Relaxed structures from a DFT study of a free-standing (111) film of 6 cation layers cut from polar orthorhombic (Pca21) ZrO2; polar axis c, with 1 × (OH⁻ added on the positive face and H⁺ added on the negative face), doped with 2 La for Zr and 1 O vacancy per 46 Å² cell

They can include metastable forms, forms that only their symmetry keeps from distorting, and reference structures, such as a clean host or a free molecule. Many lattices were held, and may come from another functional. Learned potentials proposed many of the starting structures, and made any amorphous part.

A film (2 H, 2 La, 48 O and 22 Zr atoms), relaxed in r2SCAN+rVV10:
74
Lattice="7.1749 0 0 3.5716 6.3778 0 0 0 32.7" pbc="T T F"
H 5.674 5.258 7.001
O 5.67 4.504 7.602
O 0.715 0.258 8.081
O 8.724 5.65 8.09
O 3.636 2.445 8.259
Zr 3.604 4.818 8.748
Zr 5.238 1.206 9.001
Zr 1.816 1.644 9.023
O 6.885 2.513 9.02
Zr 7.189 4.572 9.124
O 3.34 0.214 9.662
O 9.105 3.668 9.784
O 5.017 4.598 10.119
O 9.922 6.306 10.272
O 4.626 1.971 10.947
O 1.57 1.351 11.043
O 7.237 4.547 11.323
Zr 3.462 0.364 11.812
Zr 5.346 3.614 11.925
Zr 8.834 3.299 11.978
Zr 7.167 0.139 12.091
O 3.327 4.407 12.242
O 6.959 2.208 12.617
O 5.457 5.702 12.779
O 5.142 0.087 12.907
O 2.837 1.924 13.169
O 8.188 3.98 13.943
O 5.154 3.351 14.026
O 7.229 0.195 14.354
Zr 7.027 2.373 14.761
Zr 5.23 5.295 14.948
Zr 8.929 5.64 14.862
O 3.359 0.038 15.069
Zr 3.544 2.163 15.068
O 3.337 4.226 15.579
O 5.424 1.357 15.747
O 1.541 2.083 15.886
O 6.43 3.947 16.128
O 4.677 5.965 16.903
O 8.72 5.414 16.984
O 3.59 2.186 17.353
Zr 3.412 4.403 17.697
Zr 5.221 0.921 17.919
Zr 1.719 1.29 17.892
Zr 7.081 4.229 18.014
O 6.928 2.072 18.065
O 6.868 6.285 18.516
O 8.959 3.495 18.751
O 5.049 3.894 18.801
O 10.233 5.981 19.013
O 4.92 1.284 20.037
O 1.692 1.224 20.094
O 7.023 4.431 20.255
Zr 3.339 0.066 20.718
Zr 5.259 3.287 20.8
Zr 6.939 0.235 20.941
Zr 8.631 3.275 20.991
O 6.908 2.216 21.345
O 4.903 5.341 21.388
O 3.379 2.808 21.477
O 8.939 5.406 21.496
O 3.173 0.346 22.732
O 5.311 3.389 22.966
O 8.632 3.214 23.101
O 7.151 0.343 23.183
Zr 3.422 2.473 23.649
Zr 5.114 5.385 23.605
La 8.683 5.59 23.941
La 6.896 2.404 24.467
O 3.521 4.348 24.531
O 4.798 1.433 24.759
O 6.63 4.783 24.822
O 1.965 1.343 25.006
H 2.516 0.963 25.699

A film (2 H, 2 La, 48 O and 22 Zr atoms), relaxed in r2SCAN+rVV10:
74
Lattice="7.1749 0 0 3.5716 6.3778 0 0 0 32.7" pbc="T T F"
H 5.677 5.242 7.022
O 5.674 4.489 7.623
O 0.719 0.242 8.102
O 8.728 5.634 8.113
O 3.64 2.429 8.283
Zr 3.608 4.802 8.769
Zr 5.242 1.189 9.024
Zr 1.819 1.627 9.045
O 6.889 2.498 9.042
Zr 7.192 4.557 9.145
O 3.343 0.198 9.685
O 9.109 3.653 9.806
O 5.021 4.582 10.138
O 9.928 6.29 10.293
O 4.631 1.955 10.968
O 1.573 1.336 11.064
O 7.241 4.531 11.344
Zr 3.466 0.348 11.834
Zr 5.35 3.598 11.942
Zr 8.837 3.284 11.999
Zr 7.171 0.124 12.113
O 3.33 4.392 12.262
O 6.963 2.193 12.639
O 5.461 5.687 12.799
O 5.148 0.072 12.926
O 2.843 1.91 13.187
O 5.161 3.335 14.044
O 8.188 3.966 13.966
O 7.237 0.182 14.379
Zr 7.029 2.361 14.782
Zr 8.936 5.623 14.885
Zr 5.239 5.279 14.969
O 3.363 0.027 15.088
Zr 3.554 2.152 15.081
O 3.345 4.212 15.596
O 5.429 1.341 15.766
O 1.549 2.068 15.898
O 6.421 3.928 16.163
O 4.696 5.943 16.929
O 8.715 5.391 16.995
O 3.598 2.186 17.366
Zr 3.423 4.378 17.719
Zr 5.221 0.904 17.928
Zr 1.725 1.287 17.886
O 6.934 2.059 18.081
Zr 7.06 4.218 18.062
O 6.885 6.302 18.532
O 8.952 3.488 18.775
O 5.037 3.886 18.881
O 10.215 5.964 18.989
O 1.671 1.207 20.094
O 4.986 1.27 20.078
O 7.032 4.476 20.286
Zr 3.344 0.116 20.727
Zr 6.944 0.307 20.858
Zr 5.251 3.346 20.946
Zr 8.655 3.315 21.01
O 6.934 2.27 21.385
O 4.889 5.384 21.434
O 3.373 2.701 21.486
O 9.038 5.359 21.499
O 3.371 0.056 22.755
O 6.979 0.31 23.017
O 8.527 3.444 23.143
O 5.395 3.487 23.138
Zr 5.058 5.538 23.654
Zr 8.858 5.524 23.671
La 3.385 2.284 23.944
La 6.963 2.223 24.459
O 3.364 4.655 24.562
O 1.677 0.858 24.815
O 5.086 0.857 24.805
O 6.976 4.83 24.958
H 6.971 5.473 25.678

A film (2 H, 2 La, 48 O and 22 Zr atoms), relaxed in r2SCAN+rVV10:
74
Lattice="7.1749 0 0 3.5716 6.3778 0 0 0 33.1" pbc="T T F"
H 5.65 5.38 6.982
O 5.648 4.627 7.584
O 0.69 0.379 8.066
O 8.706 5.767 8.072
O 3.618 2.566 8.242
Zr 3.582 4.938 8.732
Zr 5.222 1.326 8.983
Zr 1.796 1.763 9.003
O 6.866 2.636 8.998
Zr 7.169 4.694 9.102
O 3.32 0.335 9.64
O 9.086 3.787 9.766
O 4.995 4.724 10.102
O 6.325 0.048 10.257
O 4.609 2.092 10.926
O 1.547 1.469 11.021
O 7.216 4.665 11.299
Zr 3.445 0.482 11.79
Zr 5.327 3.736 11.903
Zr 8.813 3.419 11.957
Zr 7.149 0.258 12.075
O 3.306 4.527 12.224
O 6.939 2.329 12.6
O 5.443 5.822 12.768
O 5.118 0.209 12.891
O 2.821 2.042 13.138
O 8.165 4.105 13.921
O 5.139 3.48 14.006
O 7.214 0.311 14.331
Zr 7.008 2.498 14.744
Zr 8.919 5.753 14.848
Zr 5.211 5.418 14.941
Zr 3.54 2.291 15.028
O 3.332 0.163 15.083
O 3.329 4.343 15.568
O 5.41 1.462 15.704
O 1.532 2.208 15.838
O 6.395 4.069 16.132
O 4.578 6.11 16.907
O 8.712 5.496 16.954
O 3.61 2.328 17.286
Zr 3.398 4.503 17.696
Zr 1.737 1.4 17.826
Zr 5.199 1.058 17.874
O 6.899 2.172 18.022
Zr 7.125 4.311 18.016
O 6.901 6.362 18.53
O 8.988 3.485 18.684
O 5.1 4.217 18.815
O 9.951 6.07 19.074
O 4.604 1.746 19.842
O 1.51 1.158 19.923
O 7.187 4.336 20.3
Zr 3.432 0.172 20.682
Zr 5.298 3.437 20.756
Zr 8.784 3.026 20.93
Zr 10.601 6.344 20.934
O 3.302 4.188 21.057
O 6.82 2.03 21.448
O 5.332 5.544 21.595
O 8.66 6.186 21.814
O 2.86 1.651 22.035
O 5.246 3.338 22.982
O 8.348 3.491 22.986
O 7.26 0.231 23.241
Zr 6.814 2.168 23.597
Zr 5.026 5.237 23.702
La 3.246 2.19 24.223
La 8.787 5.496 24.167
O 6.521 6.068 24.613
O 5.374 1.401 24.804
O 3.609 4.441 24.869
O 8.084 2.492 25.305
H 7.733 2.115 26.118

A film (2 H, 2 La, 48 O and 22 Zr atoms), relaxed in r2SCAN+rVV10:
74
Lattice="7.1749 0 0 3.5716 6.3778 0 0 0 33.2" pbc="T T F"
H 5.596 5.074 7.006
O 5.601 4.3 7.582
O 0.662 0.046 8.053
O 8.657 5.436 8.071
O 3.562 2.262 8.237
Zr 3.543 4.609 8.728
O 6.84 2.308 8.937
Zr 5.184 1.006 8.955
Zr 1.741 1.453 8.989
Zr 7.111 4.361 9.108
O 3.262 0.018 9.613
O 9.034 3.479 9.784
O 4.957 4.375 10.108
O 9.881 6.097 10.224
O 4.656 1.734 10.884
O 1.494 1.189 11.023
O 7.13 4.324 11.324
Zr 3.396 0.169 11.739
Zr 5.233 3.42 11.943
Zr 8.758 3.105 11.956
Zr 10.606 6.353 12.062
O 3.28 4.23 12.21
O 6.838 2.048 12.555
O 5.354 5.658 12.802
O 8.555 6.029 12.872
O 3.065 1.785 13.008
O 5.29 3.391 14.142
O 8.416 3.455 14.085
O 6.982 0.186 14.298
Zr 6.888 2.18 14.758
Zr 3.318 2.36 14.944
Zr 8.792 5.444 14.917
Zr 5.013 5.413 14.983
O 3.291 4.345 15.32
O 4.893 1.141 15.428
O 1.775 1.136 15.475
O 6.914 5.067 15.635
O 6.91 2.558 16.786
O 4.885 5.326 17.118
O 8.931 5.356 17.118
O 3.334 2.614 17.225
Zr 6.921 4.509 17.756
La 1.528 1.292 17.983
La 5.136 1.295 17.988
Zr 3.307 4.435 18.198
O 6.902 6.284 18.82
O 5.425 3.566 18.943
O 8.417 3.566 18.929
O 6.926 0.089 19.063
O 3.326 4.126 20.222
O 1.731 1.374 20.488
O 4.941 1.37 20.483
O 6.921 4.512 20.898
Zr 3.338 0.172 21.042
Zr 6.931 0.308 21.076
Zr 5.136 3.444 21.097
Zr 8.705 3.444 21.111
O 6.92 2.209 21.847
O 4.859 5.538 21.825
O 8.975 5.541 21.829
O 3.338 2.627 22.188
O 3.345 0.061 23.128
O 5.457 3.642 23.425
O 8.388 3.643 23.416
O 6.934 0.285 23.463
Zr 6.926 2.265 23.949
Zr 5.117 5.631 23.925
Zr 8.719 5.632 23.925
Zr 3.344 2.514 24.143
O 1.652 1.407 24.743
O 5.034 1.402 24.745
O 3.333 4.497 24.77
O 6.923 5.048 25.283
H 6.925 5.359 26.194

A film (2 H, 2 La, 48 O and 22 Zr atoms), relaxed in r2SCAN+rVV10:
74
Lattice="7.1749 0 0 3.5716 6.3778 0 0 0 33.2" pbc="T T F"
H 5.688 5.293 7.003
O 5.688 4.523 7.584
O 0.743 0.271 8.006
O 8.744 5.624 8.076
O 3.622 2.47 8.202
Zr 3.621 4.845 8.702
Zr 5.284 1.221 8.927
O 6.937 2.528 8.897
Zr 1.825 1.668 8.965
Zr 7.2 4.568 9.112
O 3.326 0.228 9.595
O 9.126 3.679 9.811
O 5.023 4.591 10.089
O 10.017 6.339 10.194
O 4.757 1.949 10.79
O 1.538 1.41 11.025
O 7.207 4.527 11.329
Zr 3.441 0.371 11.71
Zr 5.217 3.618 11.887
Zr 8.82 3.28 11.955
Zr 7.098 0.219 12.085
O 3.273 4.505 12.237
O 6.876 2.334 12.647
O 5.105 0.006 12.758
O 5.412 5.825 12.759
O 3.239 2.075 12.875
O 5.15 3.58 14.045
O 8.662 3.309 14.288
O 7.228 0.472 14.453
Zr 6.791 2.517 14.81
Zr 3.426 2.476 14.906
Zr 5.103 5.52 15.027
La 8.655 5.645 14.989
O 2.951 0.526 15.1
O 5.187 1.63 15.693
O 3.467 4.375 15.808
O 6.665 4.34 15.992
O 4.702 6.078 17.086
O 3.07 2.345 17.236
O 8.74 5.433 17.329
O 7.25 2.329 17.444
Zr 3.383 4.526 17.903
La 5.156 1.34 18.072
Zr 1.639 1.286 18.227
Zr 7.189 4.34 18.165
O 5.16 3.817 18.784
O 6.808 6.331 18.902
O 8.954 3.555 19.077
O 10.416 6.245 19.26
O 1.569 1.288 20.32
O 4.57 1.733 20.352
O 7.069 4.341 20.51
Zr 3.371 0.187 20.992
Zr 5.281 3.438 21.122
Zr 7.115 0.037 21.248
Zr 8.739 3.204 21.234
O 3.325 4.249 21.229
O 6.859 2.038 21.844
O 5.335 5.567 21.939
O 8.693 6.098 22.002
O 2.799 1.795 22.431
O 5.095 3.278 23.204
O 8.079 3.813 23.186
O 7.166 0.074 23.547
Zr 8.833 5.563 24
Zr 6.94 2.181 24.051
Zr 5.07 5.103 24.067
Zr 3.316 2.079 24.308
O 6.793 6.143 24.343
O 5.198 1.192 24.779
O 3.182 4.232 24.776
O 1.459 1.853 25.065
O 6.158 3.727 25.429
H 6.657 4.013 26.197

A film (2 H, 2 La, 48 O and 22 Zr atoms), relaxed in r2SCAN+rVV10:
74
Lattice="7.1749 0 0 3.5716 6.3778 0 0 0 33" pbc="T T F"
H 5.317 4.438 6.977
O 5.315 4.885 7.83
O 8.882 5.435 8.345
O 3.65 2.166 8.361
O 6.97 2.175 8.368
Zr 5.313 1.002 9.032
Zr 1.727 1.32 9.022
Zr 3.498 4.331 9.21
Zr 7.119 4.332 9.209
O 8.898 3.264 9.649
O 3.82 6.325 9.582
O 6.779 6.327 9.605
O 5.304 3.488 9.99
O 5.317 0.699 11.045
O 1.725 1.269 11.094
O 3.175 4.544 11.296
O 7.433 4.539 11.302
Zr 3.402 0.226 11.96
Zr 7.221 0.22 11.968
Zr 8.899 3.165 12.022
Zr 5.323 3.42 12.05
O 3.702 2.273 12.413
O 6.934 2.272 12.422
O 5.303 5.415 12.403
O 1.735 1.172 13.643
O 8.895 3.836 13.884
O 7.423 6.179 13.92
O 10.331 6.189 13.896
O 5.319 3.575 14.14
Zr 5.311 5.626 14.705
La 3.466 2.303 15.007
La 7.185 2.289 15.028
Zr 8.874 5.387 15.269
O 5.345 1.087 15.886
O 3.768 4.761 15.944
O 6.788 4.767 16.038
O 1.663 0.646 16.263
O 8.859 3.3 16.484
O 8.902 5.568 17.402
O 3.75 2.364 17.548
O 6.972 2.301 17.856
Zr 3.457 4.436 17.925
Zr 5.319 1.113 18.044
Zr 1.846 1.592 18.027
Zr 7.266 4.382 18.026
O 3.394 0.077 18.705
O 5.289 4.26 18.817
O 9.073 3.551 18.993
O 10.555 6.319 19.049
O 4.89 1.753 20.045
O 1.741 1.338 20.163
O 7.283 4.457 20.412
Zr 3.541 0.26 20.803
Zr 5.47 3.523 20.91
O 3.495 4.321 21.032
Zr 0.118 0.119 21.055
Zr 8.911 3.242 21.12
O 7.055 2.119 21.694
O 5.504 5.656 21.764
O 8.874 6.208 21.842
O 3.07 1.879 22.221
O 5.294 3.371 23.02
O 8.297 3.879 23.047
O 0.172 0.159 23.374
Zr 9.023 5.656 23.826
Zr 7.122 2.264 23.89
Zr 5.258 5.191 23.885
Zr 3.522 2.17 24.129
O 6.991 6.226 24.15
O 5.385 1.285 24.626
O 3.384 4.312 24.605
O 1.664 1.915 24.871
O 6.351 3.819 25.257
H 6.848 4.115 26.023

A film (2 H, 2 La, 48 O and 22 Zr atoms), relaxed in r2SCAN+rVV10:
74
Lattice="7.1749 0 0 3.5716 6.3778 0 0 0 33.1" pbc="T T F"
H 6.098 5.758 6.986
O 5.613 5.6 7.802
O 3.557 2.354 8.246
O 8.55 5.832 8.22
O 6.592 2.698 8.669
La 3.409 4.629 8.739
La 1.513 1.459 9.087
Zr 5.054 1.328 9.192
Zr 7.064 4.674 9.361
O 8.827 3.683 9.966
O 3.423 0.271 10.055
O 6.66 0.312 10.218
O 5.148 4.658 10.214
O 4.623 2.125 11.137
O 1.579 1.471 11.387
O 7.194 4.652 11.609
Zr 3.419 0.503 12.1
Zr 5.306 3.77 12.119
Zr 7.145 0.304 12.244
Zr 8.787 3.41 12.183
O 3.284 4.58 12.223
O 6.905 2.355 12.848
O 5.387 5.838 12.999
O 5.166 0.205 13.072
O 2.888 2.138 13.399
O 5.129 3.543 14.246
O 8.21 4.122 14.168
O 7.209 0.346 14.561
Zr 7.007 2.539 14.973
Zr 8.923 5.798 15.079
O 3.347 0.199 15.25
Zr 5.205 5.465 15.175
Zr 3.549 2.352 15.291
O 3.331 4.395 15.833
O 5.41 1.512 15.948
O 1.533 2.231 16.078
O 6.409 4.114 16.354
O 4.61 6.151 17.149
O 8.705 5.561 17.196
O 3.605 2.364 17.549
Zr 3.403 4.563 17.965
Zr 5.207 1.101 18.131
Zr 1.731 1.454 18.062
Zr 7.109 4.36 18.237
O 6.905 2.22 18.266
O 3.329 0.032 18.789
O 8.971 3.545 18.915
O 5.102 4.249 19.048
O 9.992 6.141 19.314
O 4.621 1.766 20.115
O 1.552 1.221 20.191
O 7.167 4.389 20.506
Zr 3.4 0.206 20.906
Zr 5.31 3.445 21.032
Zr 7.123 0.026 21.193
Zr 8.759 3.151 21.151
O 3.305 4.238 21.228
O 6.888 2.04 21.767
O 5.365 5.566 21.869
O 8.689 6.207 21.983
O 2.861 1.777 22.308
O 5.124 3.275 23.134
O 8.138 3.802 23.096
O 7.189 0.074 23.466
Zr 8.852 5.565 23.929
Zr 6.967 2.185 23.972
Zr 5.099 5.105 23.987
Zr 3.362 2.085 24.212
O 6.824 6.148 24.274
O 5.229 1.201 24.721
O 3.224 4.23 24.705
O 1.503 1.851 24.958
O 6.214 3.735 25.345
H 6.71 4.024 26.114

A film (2 H, 2 La, 48 O and 22 Zr atoms), relaxed in r2SCAN+rVV10:
74
Lattice="7.1749 0 0 3.5716 6.3778 0 0 0 33.1" pbc="T T F"
H 1.973 0.246 7.001
O 1.427 0.025 7.761
O 8.502 5.595 8.148
O 3.158 2.385 8.166
O 7.201 2.672 8.488
La 3.425 4.719 8.608
La 5.159 1.497 9.006
Zr 1.63 1.62 9.247
Zr 7.268 4.586 9.404
O 5.304 4.054 9.895
O 3.243 0.214 9.974
O 6.984 0.268 10.138
O 8.993 3.677 10.09
O 4.675 1.97 11.303
O 1.639 1.53 11.355
O 7.215 4.637 11.588
Zr 3.454 0.463 12.046
Zr 5.35 3.705 12.066
Zr 7.186 0.293 12.209
Zr 8.861 3.419 12.24
O 3.398 4.536 12.151
O 6.955 2.323 12.84
O 5.4 5.815 12.937
O 5.225 0.056 13.026
O 2.877 2.088 13.418
O 5.163 3.496 14.208
O 8.238 4.083 14.19
O 7.251 0.315 14.549
Zr 7.04 2.496 14.964
Zr 5.239 5.42 15.142
Zr 8.966 5.771 15.068
O 3.382 0.151 15.221
Zr 3.578 2.311 15.283
O 3.367 4.357 15.809
O 5.44 1.466 15.931
O 1.564 2.197 16.078
O 6.421 4.068 16.341
O 4.646 6.108 17.126
O 8.735 5.516 17.184
O 3.639 2.322 17.535
Zr 3.437 4.521 17.947
Zr 1.761 1.409 18.048
Zr 5.237 1.057 18.121
Zr 7.138 4.317 18.219
O 6.934 2.178 18.253
O 6.932 6.367 18.776
O 9.003 3.503 18.901
O 5.132 4.209 19.036
O 10.029 6.099 19.298
O 4.654 1.722 20.1
O 1.585 1.178 20.178
O 7.199 4.346 20.49
Zr 3.433 0.163 20.892
Zr 5.343 3.402 21.018
Zr 8.791 3.109 21.135
O 3.338 4.195 21.216
Zr 10.729 6.361 21.179
O 6.92 1.998 21.752
O 5.399 5.523 21.856
O 8.723 6.164 21.968
O 2.895 1.735 22.293
O 5.158 3.233 23.12
O 8.171 3.76 23.081
O 0.048 0.032 23.451
Zr 8.887 5.523 23.914
Zr 7.001 2.144 23.957
Zr 5.132 5.063 23.973
Zr 3.396 2.042 24.197
O 6.858 6.105 24.26
O 5.263 1.159 24.706
O 3.258 4.188 24.69
O 1.536 1.809 24.943
O 6.248 3.693 25.331
H 6.745 3.982 26.099

A film (2 H, 2 La, 48 O and 22 Zr atoms), relaxed in r2SCAN+rVV10:
74
Lattice="7.1749 0 0 3.5716 6.3778 0 0 0 33.4" pbc="T T F"
H 4.436 5.772 6.994
O 4.518 5.896 7.943
O 3.445 2.826 8.447
O 8.754 5.494 8.534
O 7.041 2.865 8.717
La 1.644 1.498 9.29
La 5.217 1.51 9.254
Zr 3.369 4.667 9.301
Zr 7.311 4.599 9.725
O 3.41 0.207 10.216
O 5.204 4.307 10.281
O 9.057 3.722 10.44
O 6.862 0.121 10.514
O 4.672 2.024 11.557
O 1.633 1.458 11.667
O 7.226 4.597 11.886
Zr 3.482 0.464 12.32
Zr 5.357 3.707 12.418
Zr 7.214 0.267 12.555
Zr 8.869 3.352 12.561
O 3.391 4.52 12.567
O 6.964 2.302 13.164
O 5.453 5.797 13.273
O 5.208 0.094 13.359
O 2.915 2.052 13.724
O 5.182 3.476 14.538
O 8.25 4.061 14.497
O 7.264 0.291 14.864
Zr 7.052 2.476 15.291
Zr 8.973 5.747 15.378
Zr 5.257 5.404 15.467
O 3.394 0.135 15.579
Zr 3.596 2.287 15.601
O 3.381 4.334 16.124
O 5.458 1.445 16.25
O 1.58 2.177 16.391
O 6.437 4.046 16.662
O 4.654 6.09 17.444
O 8.752 5.491 17.497
O 3.656 2.302 17.85
Zr 3.452 4.499 18.257
Zr 5.254 1.033 18.433
Zr 1.78 1.387 18.365
Zr 7.157 4.295 18.539
O 6.951 2.155 18.568
O 6.947 6.344 19.09
O 9.02 3.478 19.216
O 5.148 4.188 19.349
O 10.04 6.075 19.611
O 4.667 1.7 20.412
O 1.6 1.155 20.49
O 7.215 4.324 20.804
Zr 3.448 0.141 21.208
Zr 5.357 3.38 21.326
Zr 8.807 3.087 21.449
O 3.352 4.173 21.527
Zr 3.568 6.339 21.488
O 6.935 1.976 22.062
O 5.413 5.5 22.166
O 8.739 6.143 22.279
O 2.909 1.713 22.604
O 5.172 3.21 23.429
O 8.186 3.738 23.392
O 0.062 0.01 23.761
Zr 8.902 5.501 24.225
Zr 7.014 2.121 24.266
Zr 5.147 5.041 24.28
Zr 3.411 2.02 24.509
O 6.873 6.084 24.564
O 5.278 1.137 25.018
O 3.273 4.166 25.001
O 1.551 1.786 25.252
O 6.263 3.672 25.639
H 6.761 3.963 26.406
